Cd-substituted polar orthorhombic HfO2 with Cd on 6.25% of cation sites and 3.12% of the O sites vacant to compensate it (fully relaxed, one Hf30Cd2O62 special quasirandom structure (SQS), single-domain, x_1 along the long axis and x_3 along P, with P referenced to fluorite) was studied in HSE06 (remark: not checked against measurements), where its piezo coefficient d33 equals -1.0 pm/V, its piezo coefficient d31 equals -3.1 pm/V, its piezo coefficient d32 equals -2.0 pm/V, its piezo coefficient d15 equals -2.8 pm/V, its piezo coefficient d24 equals 4.9 pm/V and its film piezoelectric modulus d33,f under substrate clamping, along c equals -2.56 pm/V. Within r²SCAN+rVV10, wurtzite GaN co-doped with Ca (12.5% of cation sites) and Si (12.5% of cation sites) (zero pressure, one Ga36Ca6Si6N48 SQS, single-domain state) (remark: this method missed its lab check) is found to have a piezo coefficient d33 of 3.9 pm/V, a piezo coefficient d31 of -1.8 pm/V, a piezo coefficient d15 of -4.2 pm/V and a film piezoelectric modulus d33,f under substrate clamping, along c of 2.70 pm/V. Within PBEsol, w-Al0.75Sc0.25N with 12.5% O on the anion sublattice and 4.17% compensating vacancies on the cation sublattice (zero pressure, one Al34Sc12N42O6 SQS, single-domain state) (remark: the same calculation in r2SCAN+rVV10 missed its lab check) is found to have a piezo coefficient d33 of 16.1 pm/V, a piezo coefficient d31 of -5.8 pm/V, a piezo coefficient d15 of -2.7 pm/V and a film piezoelectric modulus d33,f under substrate clamping, along c of 9.88 pm/V. Within HSE06, Ce-doped polar orthorhombic ZrO2 (Pca2₁) with Ce on 9.38% of cation sites (fully relaxed, one Zr29Ce3O64 special quasirandom structure (SQS), single-domain, x_1 along the long axis and x_3 along P, with P referenced to fluorite) (remark: not checked against measurements) is found to have a piezo coefficient d33 of -1.9 pm/V, a piezo coefficient d31 of -4.3 pm/V, a piezo coefficient d32 of -2.3 pm/V, a piezo coefficient d15 of -3.9 pm/V, a piezo coefficient d24 of 7.8 pm/V and a film piezoelectric modulus d33,f under substrate clamping, along c of -3.87 pm/V. wurtzite AlN with Mg on 12.5% of the cation sites and Si on 12.5% of the cation sites (stress-free, one quasi-random Al36Mg6Si6N48 cell, single domain) was studied in r²SCAN+rVV10 (remark: this method missed its lab check), where its piezo coefficient d33 equals 5.6 pm/V, its piezo coefficient d31 equals -2.3 pm/V, its piezo coefficient d15 equals -2.7 pm/V and its film piezoelectric modulus d33,f under substrate clamping, along c equals 4.20 pm/V. FE o-phase HfO2 (Pca2_1) containing clusters of adjacent substitutional La atoms (12.5% of cations) and compensating O vacancies (3.12% of O sites) (cell and ions relaxed to zero stress, Hf28La4O62 cell, single-domain state, 1 along the long axis, 3 along P measured from the fluorite phase) was studied in LDA (remark: not checked against measurements; the polar phase is strongly distorted; uncertain, as one strain is very soft; functionals disagree widely), where its piezo coefficient d33 equals -0.5 pm/V. Ga-substituted wurtzite ZnO (cation-site fraction 4.17%) with compensating cation vacancies (cation-site fraction 2.08%) (zero pressure, one Zn45Ga2O48 SQS, single-domain state) was studied in PBEsol (remark: the same calculation in r2SCAN+rVV10 missed its lab check), where its piezo coefficient d33 equals 12.5 pm/V, its piezo coefficient d31 equals -6.5 pm/V, its piezo coefficient d15 equals -13.4 pm/V and its film piezoelectric modulus d33,f under substrate clamping, along c equals 5.98 pm/V. Within LDA, boron-doped wurtzite Ga0.75Sc0.25N (2.08% of cation sites) (zero pressure, one Ga35Sc12BN48 SQS, single-domain state) (remark: the same calculation in r2SCAN+rVV10 missed its lab check) is found to have a piezo coefficient d33 of 9.7 pm/V, a piezo coefficient d31 of -3.9 pm/V, a piezo coefficient d15 of -3.4 pm/V and a film piezoelectric modulus d33,f under substrate clamping, along c of 5.98 pm/V.